Computed values

tetragonal Nb2Co2AlBi [No. 122] by r2SCAN -> n(Bi 6s) per atom summed over filled states 1.5, centre of gravity of the occupied Bi 6s states with respect to the top of the valence band -11.74 eV, n(Bi 6p) per atom summed over filled states 3.5, centre of gravity of the occupied Bi 6p states with respect to the top of the valence band -3.49 eV
orthorhombic ZrOF2 [No. 29] by r2SCAN+rVV10 shifted to the HSE06 gap -> energy at which direct absorption first reaches 1 per micrometre 6.18 eV, calculated absorption edge offset above E_g 0.23 eV, energy at which direct absorption first reaches 10 per micrometre 6.64 eV, coefficient of direct absorption for 589 nm light 0.00 per μm, maximum theoretical PV efficiency for a 0.5-micrometer-thick absorber (direct absorption only) 0.0 %
orthorhombic VGe2 [No. 70] by r2SCAN -> ⟨μ_spin(V)⟩ including induced moments 0.77 μB
K3Na2LiTeO6 [Cc] by r2SCAN -> CBM effective mass 0.48 m_e
monoclinic Na9GdSi4S12 [No. 5] by r2SCAN -> V_zz(Gd) -4.63 ×10²¹ V/m², EFG asymmetry parameter η at the Gd site 0.02, magnitude of the Gd quadrupole coupling constant 142 MHz, highest Gd NQR frequency 71.0 MHz
tetragonal Th4AmO10 [No. 139] by r2SCAN -> ⟨q_Bader⟩(Th) 2.77 e, ⟨q_Bader⟩(Am) 2.37 e, ⟨q_Bader⟩(O) -1.35 e
monoclinic RhTi2Se4 [No. 12] by r2SCAN -> net spin moment 0.00 Bohr magnetons per atom
AuZn15 [P-6m2] by r2SCAN -> n(Au 5d) per atom summed over filled states 9.8, E_F-referenced center of mass of the occupied Au 5d partial DOS -5.78 eV, n(Zn 3d) per atom summed over filled states 10, E_F-referenced center of mass of the occupied Zn 3d partial DOS -8.15 eV